When a 180°-twisted heterobilayer of PtSe2 atop ZrS2 sliding from the stacking sequence AbC AcB to AbC BaC (sites labeled bottom to top, uppercase for anions and lowercase for cations, strained to the same lattice parameter) is calculated with rev-vdW-DF2 (remark: not checked against measurements; sensitive to the choice of valence shells), the interlayer binding energy (in AbC AcB stacking) is 19.13 meV/Å², the sliding barrier (out of AbC AcB stacking) is 23.16 meV per unit cell, the sliding barrier per area (out of AbC AcB stacking) is 1.968 meV/Å², the sliding barrier (out of AbC BaC stacking) is 6.53 meV per unit cell and the peak interlayer shear stress (out of AbC AcB stacking) is 385 MPa.
When 1L-PtS2 on polar 1L α-In2Se3 (PtS2 (2×2) rotated 30° on the six-coordinate face of the polar monolayer (√3×√3), the latter strained to match and polarized away from the interface) is calculated with rev-vdW-DF2 (remark: not checked against measurements), the interlayer binding energy is 14.57 meV/Å², the interlayer distance between facing atomic planes is 3.210 Å and the electric potential of the vacuum above relative to the vacuum below is -1.180 V.